Simulation summary

[r²SCAN+rVV10] RuAl (110)/tetragonal BaTiO3 (100) junction (remark: this method failed a lab check: work of separation): work of separation = 1.94 J/m²
[r2SCAN meta-GGA] Ge in place of Ga at the interface of Pt(001) on GaN(0001), 0.71×10¹⁴ per cm² (remark: the reference site may not be converged; an idealized interface; this method failed its lab check on Si and Ge): segregation energy (from the interior of GaN) = -1.36 eV
[a dielectric-dependent hybrid with spin–orbit coupling] interface of KTaO3 with NaTa0.75Sb0.25O3, pseudomorphic on SrTiO3(001): hole barrier from the first layer into the second = 0.256 eV, theoretical first layer's gap = 3.854 eV, theoretical second layer's gap = 4.730 eV
[r2SCAN meta-GGA] substitutional Pt on the Co site at the CoSi2(001)/Si(001) interface (7-fold model), 1.69×10¹⁴ cm⁻² (remark: the contact is strongly strained; an idealized interface; this method failed its lab check): segregation energy (from the interior of CoSi2) = -0.43 eV
[HSE06 with spin–orbit coupling] interface of Al0.0625Ga0.9375As with AlAs, pseudomorphic on AlAs0.875Sb0.125(001): electron barrier from the first layer into the second = 0.149 eV, hole barrier from the first layer into the second = 0.561 eV, theoretical first layer's gap = 1.188 eV, theoretical second layer's gap = 1.898 eV
[r²SCAN+rVV10] VRh3 (100)/trigonal Si3N4 (10-10) junction (remark: this method failed a lab check: work of separation): work of separation = 3.75 J/m²
[r2SCAN meta-GGA] AlAs (001) contacted by NbCrN: interface energy = 0.61 J/m²
[HSE06 with spin–orbit coupling] In0.3125Ga0.6875P/Al0.5625Ga0.4375As on GaAs(001): electron barrier from the first layer into the second = 0.092 eV, hole barrier from the first layer into the second = -0.096 eV, theoretical first layer's gap = 1.960 eV, theoretical second layer's gap = 1.956 eV
[r²SCAN+rVV10] CuAl2 (110)/MoGe2 (100) junction: work of separation = 2.66 J/m², shortest distance across = 2.34 Å, contact potential = -0.42 eV
[r²SCAN with HSE06 band edges] amorphous HfO2–largely disordered Pt3Y interface, with 4.5 interfacial O atoms per nm² (remark: a learned potential made the glass; doubtful): hole barrier = 2.968 eV
[r²SCAN+rVV10] Nb5Se4 (100)/cubic CdSe (110) junction (remark: this method failed a lab check: work of separation): work of separation = 0.39 J/m²
[r2SCAN meta-GGA] Si (111) contacted by Rh2Si, with Y segregation: interface energy = -0.66 J/m²
[r²SCAN+rVV10] P6/mmm LaCu2(10-10) on Pn-3m Ag2O(110): shortest distance across = 2.02 Å, interface dipole = -1.66 eV
[r²SCAN+rVV10 with HSE06 band edges] BaS (100) grown on Ga2Se3 (010): valence offset (film less substrate) = -0.95 eV, conduction offset (film less substrate) = 0.06 eV
[r²SCAN+rVV10] Ru (0001) on BaO-terminated BaTiO3 (001) (remark: this method failed a lab check: a work of adhesion's change between two substrates): work of separation = 0.66 J/m², work of adhesion (at most twice the metal's surface energy) = 0.66 J/m², contact angle = 143 degrees
[HSE06 hybrid DFT] hydrogen on an interstitial interface site of a WSi2(110) film on Si(001), 1.12×10¹⁴ cm⁻² (remark: an idealized interface; the same calculation in r2SCAN failed its lab check): segregation energy (from the interior of Si) = -2.11 eV, segregation energy (from the interior of WSi2) = -1.63 eV, partition energy (inside WSi2 less inside Si) = -0.48 eV, shift of the electron barrier (doped less clean) = -0.06 eV
[r²SCAN+rVV10] SrCN2 (01-12)/Lu2Ti2O7 (110) junction: work of separation = 0.82 J/m², shortest distance across = 2.13 Å, interface dipole = -0.58 eV
[r²SCAN+rVV10 with HSE06 band edges] CaAgP (0001) grown on Na2O (111): valence offset (film less substrate) = 2.70 eV, conduction offset (film less substrate) = -0.75 eV
[HSE06 with spin–orbit coupling] interface of Si0.25Ge0.75 with Ge0.9375Sn0.0625, pseudomorphic on Si0.25Ge0.75(001): electron barrier from the first layer into the second = -0.023 eV, hole barrier from the first layer into the second = -0.381 eV, theoretical first layer's gap = 0.925 eV, theoretical second layer's gap = 0.521 eV
[HSE06 hybrid DFT] Si→Te substitution at the TiSi(001)/Si(111) junction interface, 1.95×10¹⁴ cm⁻² (remark: the contact is strongly strained; this method puts another site lower; a lone dopant may differ; an idealized interface; the same calculation in r2SCAN failed its lab check): segregation energy (from the interior of Si) = -1.24 eV, segregation energy (from the interior of TiSi) = -1.11 eV
[HSE06 hybrid DFT] In in place of Ge or Si at the interface of Ge on Si(110), 1.59×10¹⁴ per cm²: segregation energy (from the interior of Si) = -0.44 eV, segregation energy (from the interior of Ge) = 0.04 eV, partition energy (inside Ge less inside Si) = -0.48 eV
[r²SCAN+rVV10] Pt2Si (101)/CuBS2 (110) junction (remark: this method failed a lab check: work of separation): work of separation = 0.90 J/m²
[HSE06 with spin–orbit coupling] interface of Cd0.25Zn0.75O with ZnO, pseudomorphic on ZnO(0001): electron barrier from the first layer into the second = 0.550 eV, theoretical first layer's gap = 1.862 eV, theoretical second layer's gap = 2.472 eV
[r²SCAN+rVV10 with HSE06 band edges] SrZrN2 (10-14) grown on CuAlS2 (101): valence offset (film less substrate) = 0.95 eV, conduction offset (film less substrate) = -1.04 eV
[r²SCAN+rVV10] ZrSiS (001)/Nb3B4 (001) junction: work of separation = 2.38 J/m², shortest distance across = 2.38 Å, contact potential = 0.74 eV
[r²SCAN+rVV10] cubic CdSe (110)/ScVO4 (100) junction: work of separation = 0.58 J/m², shortest distance across = 2.37 Å, interface dipole = -0.07 eV
[r²SCAN+rVV10] NiGe (101)/cubic LaAlO3 (110) junction: shortest distance across = 1.90 Å, interface dipole = 0.52 eV
[r²SCAN with HSE06 band edges] NbH2 on GaN(0001) (remark: this method failed its lab check): electron barrier = 1.14 eV, hole barrier = 2.01 eV
[r²SCAN+rVV10] Er (10-10)/GeS (100) junction (remark: this method failed a lab check: work of separation): work of separation = 2.37 J/m²
[r²SCAN with HSE06 band edges] amorphous Al2O3–Ru3Ag interface (remark: a learned potential made the glass; doubtful): hole barrier = 4.125 eV
[r²SCAN+rVV10] Ti3Ge (100)/NaH (100) junction (remark: this method failed a lab check: work of separation): work of separation = 1.17 J/m²
[r2SCAN meta-GGA] InGaP2 (001) contacted by V3B2: interface energy = 0.46 J/m²